Computed values

crystal  symmetry  system  method  remark  result
gaseous Pt(CH3)(NH2)2Cp  -  -  ωB97X-D3(BJ)  -  molecular dipole moment 2.25 D
HBr-treated Al2O3(1-102) (alpha phase, bare before treatment, 8.2 molecules adsorbed per nm²)  -  1.22 nm² cell  r²SCAN+rVV10  a rebuilt layer, which a real surface needn't reach  mean Bader charge of added Br bonded to 1 Al -0.77 e; r(Br-Al), average bond length for added Br atoms bonded to 1 Al 2.352 Å
gaseous Sb(tBu)Cl2⁻  -  doublet, anion of: (tert-butyl)dichloroantimony  ωB97X-D3(BJ)  -  Hirshfeld charge of the antimony atom 0.17 e; tBu group charge (Hirshfeld) -0.30 e; Hirshfeld charge on each Cl atom -0.43 e; Sb Hirshfeld spin population 0.79; Hirshfeld spin density on the tert-butyl group 0.07; Hirshfeld spin on each Cl 0.07
CoSi2(111) (bare, Si-Co-Si termination)  -  C atom (bonded to O and Co, and to Co of the surface) of intact adsorbed Co2(CO)8, coverage 0.91 per nm²  RPBE ΔSCF on r²SCAN+rVV10 geometries  not checked against measurements; at best metastable, as a reacted form is lower  core-level C 1s binding-energy shift (relative to C bonded to O and Co in gaseous Co2(CO)8, a mean over 6 such atoms, after adding the adsorbate-free surface's work function) -3.39 eV
AlN (wurtzite), Fe content 8.33% of cation sites  -  stress-free, one quasi-random Al44Fe4N48 cell  DFT-LDA  the same calculation in r2SCAN+rVV10 missed its lab check; the gap is narrow, which makes responses unsure  high-frequency relative permittivity ε_∞ perpendicular to c 5.00; electronic dielectric constant along [0001] 5.29
Al(Me-amd)Cl2/NiAl(100) (Al-terminated)  -  Me-amd: N,N'-dimethylacetamidinate  rev-vdW-DF2  this method missed its lab check  energy of adsorption (negative = exothermic) -3.50 eV; formation energy referenced to solid Al and gas-phase CH4, NH3, HCl and H2 -2.55 eV
Pd2Si  P-62m  aluminum hopping between interstitial positions  r2SCAN meta-GGA  not checked against measurements; a lower path may be missing  migration energy along [001] 3.35 eV; upper bound on the 3D migration barrier 3.59 eV; formation energy of the highest transition state for Al migration, referenced to bulk Al 2.65 eV
clean Al(100) + 0.8 F/nm²  -  recoil ejection of F from the surface, kick along the outward normal to the F atom, which has 2 F-Al bonds to the surface and is outermost, 1.27 nm² cell at 0 K, one trajectory after a recoil of 5.873 eV  r²SCAN molecular dynamics  the fragment may still share charge with the slab where its flight was stopped  sphere-integrated magnetic moment on the F after 7.15 fs 0.00 Bohr magnetons; sphere-integrated magnetic moment on the F after 15.15 fs 0.00 Bohr magnetons; sphere-integrated magnetic moment on the F after 22.84 fs 0.00 Bohr magnetons; sphere-integrated magnetic moment on the F after 33.65 fs 0.00 Bohr magnetons; sphere-integrated magnetic moment on the F after 46.44 fs 0.28 Bohr magnetons; sphere-integrated magnetic moment on the F after 58.4 fs 0.36 Bohr magnetons
slab of Si(110) whose top-layer atoms are each capped with one H  -  etch step (*Si)(*SiH)2Si• + XeF2(g) → (*Si)(*SiH)2SiF + XeF(g) (the dangling bond taking F from XeF2), 1.25 nm² cell  r²SCAN+rVV10  -  zero-point energy term ΔZPE in the reaction barrier from the adsorbed state -0.03 eV; change in zero-point energy from the separated reactants to the transition state -0.02 eV; ZPE correction to the reactant adsorption energy 0 eV
aqueous Ti(OH)3-OTi(OH)3 + HCl reaction (Ti–O cleavage, TiO2 cluster model)  -  3 further explicit waters, etchant at 1 mol/L, its parts already together, a path on which the metal first binds the new group  LC-ωPBE-D3(BJ)/SMD//B3LYP-D4  this method missed its lab check; the metal has fewer neighbors than in many solids, so may react far more easily than its film; the metal may hold too few waters; ωB97M-V's barriers on metals are below measured ones; forms with a further bridge, which can be much lower, were left out  ΔG‡(25 °C, largest rise from reactants or any earlier minimum) 39.3 kJ mol⁻¹; per-bond log10 TST rate (rate in s⁻¹) for 1 M preassociated etchant at T = 25 °C 5.9
substrate-free film of 4 cation layers cut parallel to (001) from crystalline SnO2 of the α-PbO2 structure type (Pbcn)  -  indexed on a 4.7 × 5.7 × 5.2 Å cell, bare  r²SCAN+rVV10  not checked against measurements; it may have no barrier to the lower form; only metastable  average surface M–O_2c bond length 1.98 Å; average Bader charge on surface O atoms bonded to 2 cations -1.19 e; average surface M–O_3c bond length 2.13 Å; average Bader charge on surface O atoms bonded to 3 cations -1.27 e
hydroxylated low-quartz SiO2(0001) with 9.7 geminal Si-OH per nm²  -  etch step (*O)2Si(OH)2 + HF(g) + NH3(g) → (*O)SiF(OH)2 + *OH + NH3(g) (HF breaking the Si-O back bond, with NH3 as the proton's relay), 1.44 nm² cell  transition-state theory on ωB97M-V//r²SCAN+rVV10 with a CCSD(T) cluster correction  r2SCAN+rVV10 missed its lab check on barriers; a lower path may exist; the products lie above the transition state  log10 of the rate coefficient in s⁻¹ for crossing the activation barrier from the adsorbed state, 25 °C -14.1; log10 of the rate coefficient in s⁻¹ for crossing the activation barrier from the adsorbed state, 250 °C -2.6; log10 of the rate coefficient in s⁻¹ for crossing the activation barrier from the adsorbed state, 600 °C 3.5
N replacing O near the interface of an amorphous Al2O3 layer on amorphous InGaZnO4  -  2.7 Å into the amorphous InGaZnO4 from interface 2, at a site bonded to 1 Ga + 2 In + 1 Zn  HSE06 hybrid DFT  one site in one model; a metastable level; includes a wider rearrangement of the stack; this method missed its lab check; includes rebonding  Franck–Condon (vertical) transition level from charge 0 to -1, above E_v of a-InGaZnO4 2.72 eV; relaxation energy after the vertical transition from charge 0 to -1 1.43 eV; Franck–Condon (vertical) transition level from charge -1 to 0, above E_v of a-InGaZnO4 0.36 eV; relaxation energy after the vertical transition from charge -1 to 0 0.93 eV; ΔQ (0/-1) 9.5 amu^½ Å
Ge(001)-(2×1)-Cl surface  -  reaction BH3(g) + Cl* → BH2* + HCl(g) (exchange with a surface group; the two bonds swap partners) at a surface Sn atom next to Ge, 2.56 nm² cell  ωB97M-V//r²SCAN+rVV10  not checked against measurements  adsorption energy before reaction (negative if bound) -0.47 eV; reaction energy from separated reactants to separated products 0.38 eV
hydrogen interstitial defect in amorphous In-Hf-Zn oxide of metal composition In:Hf:Zn = 3:1:2  -  mean over sites  HSE06 + transition-state theory with r²SCAN prefactors  a learned potential made the glass; not checked against measurements; leaves out hops that are too fast for the theory, which lowers the mean  log10(rate/s⁻¹) at T = 400 °C, Grotthuss-type proton hop from O to O with the lowest barrier, charge +1 8.5
amorphous InGaZnO_x (In/Ga/Zn molar ratio 10/1/1)  -  In atom (bonded to 5 O at 2.06 to 2.17 Å), defect-free, quenched sample 5  LAK on r²SCAN geometries  such values missed their lab check, which had only other elements; a learned potential made the glass; the sign means little, as η is near 1  C_Q(¹¹⁵In) -218 MHz
gas-phase dissociative ionization e⁻ + GeMe2(iPr) → GeMe2⁺ + iPr + 2 e⁻  -  -  CCSD(T)//ωB97X-D3(BJ)  not checked against measurements  0 K thermochemical threshold energy 9.79 eV
hydroxylated wurtzite ZnO(10-10), with 3.0 terminal OH, 3.0 bridging OH and 3.0 H2O per nm²  -  surface O atom (bonded to H and Zn, and to In of the adsorbate; donating an H bond to O; level with the adsorbate-free surface's top heavy atom) beside the adsorbed product of the step O-H* + InMe3 → O-InMe2* + CH4, coverage 0.75 per nm²  HSE06 ΔSCF on r²SCAN+rVV10 geometries  its lab check passed, but had no case like this; the product may have lower forms  BE(O 1s) relative to E_vac of the surface prior to adsorption (single-line experimental calibration) 535.67 eV; O 1s relative binding energy (substrate line set to zero) 0.72 eV
short-circuited CoAl/PbTiO3/CoAl (001) heterostructure with Co-terminated CoAl and with PbTiO3 in the tetragonal P4mm phase  -  16 cation planes thick, ending in TiO2 below and PbO above, CsCl-type CoAl strained to fit the film, abrupt single-domain model, polarized away from the top interface  r²SCAN+rVV10  not checked against measurements; carriers spilled into the film in r2SCAN+rVV10, so barriers and fields reflect a pinned band edge, not the interface  out-of-plane polarization of the mid-film structure, evaluated at zero field 77.7 μC/cm2
diamond (C)  -  magnesium-germanium pair (MgC–GeC), net spin 1 μB at charge +1 and 0 μB at charge 0  r2SCAN meta-GGA  it has rearranged away from the named sites; from an extrapolated curve; such barriers missed their lab check, and real ones can be far lower  hole capture barrier E_b (classical, CCD, initial charge state q = 0) 0.16 eV; Marcus barrier for hole capture in charge state 0 0.14 eV
Si30B8O72 model of borosilicate glass with four B for every 15 Si  -  one CO2 molecule, at one cell's bottleneck, in a ring of 8 Si, 2 B and 10 O atoms, centred 1.78 Å from the nearest atom of the undisturbed glass, closest contact C to O 2.39 Å  r²SCAN+rVV10  not checked against measurements; the glass is a bond-switching model  gas permeation barrier, taken as the maximum insertion energy along the easiest path through the glass with respect to the free gas 0.90 eV; ZPE-corrected minus uncorrected permeation barrier 0.04 eV
rupture of the Si–Si bond in Si(SiH3)3-SiH3 (a cluster representing silicon) by hydrolysis in aqueous medium with H3PO4 as promoter  -  3 further explicit waters, etchant at 1 mol/L, associative path  ωB97M-V/C-PCM//B3LYP-D4  this method missed its lab check  ΔG(separated reactants → reactant complex) at 25 °C 33.2 kJ mol⁻¹; Gibbs free energy of the first intermediate (adduct) relative to the separated reactants at 25 °C 170.5 kJ mol⁻¹; ΔG(TS2, Si–Si cleavage) vs. separated reactants at 25 °C 189.0 kJ mol⁻¹; Gibbs free energy of the second intermediate (bond cleaved, new group on the central atom) relative to the separated reactants at 25 °C 171.3 kJ mol⁻¹; free energy of the product complex with respect to the isolated reactants at 25 °C -1.9 kJ mol⁻¹
oxygen vacancy with incorporated sulfur near the interface between amorphous HfO2 and the amorphous In2O3 beneath it  -  0.0 Å into the amorphous HfO2 from interface 1  r2SCAN meta-GGA  one site in one model; shallow levels aren't counted; the defect moves or rebonds away from this site; includes a wider rearrangement of the stack; a more oxidized form may be more stable; its depth differs with its charge  q(E_F = E_VBM), a-In2O3 6 e; defect charge state with the Fermi level at the conduction band edge of amorphous In2O3 0.00 e
Re  P6_3/mmc  oxygen in an interstitial position (O_{i}), under 1 bar of O2, if no compound forms  r2SCAN meta-GGA  this method missed its lab check on heats of solution  base-10 logarithm of the solid solubility of oxygen at 100 °C in atoms per matrix atom -5.7; base-10 logarithm of the solid solubility of oxygen at 400 °C in atoms per matrix atom -5.3; base-10 logarithm of the solid solubility of oxygen at 800 °C in atoms per matrix atom -5.1